DFT results

Compound, Symmetry, Case, Theory, Result
Y2Pt3Cu, P63/mmc, -, AM05, density of states within about 0.4 eV of the Fermi level 0.425 states/eV per atom
triclinic MgAuSe2O6, "P-1, #2", -, r²SCAN-L, density of states within about 0.4 eV of the Fermi level 0.203 states/eV per atom
tetragonal NiIn2Te4, "I-4, #82", "neutral antisite Ni on the In sublattice (Ni_In) (site 1 of 2), supercell of 35 atoms", LDA, density of states within about 0.4 eV of the Fermi level 0.751 states/eV per atom
C15 YbFe2, Fd-3m, "Zn substituting for Fe, 1 in 16", r2SCAN, density of states within about 0.4 eV of the Fermi level 2.258 states/eV per atom; spin polarisation near the Fermi level -80.40 %; net spin moment of the cell 35.28 μB; largest spin moment on one atom 2.634 μB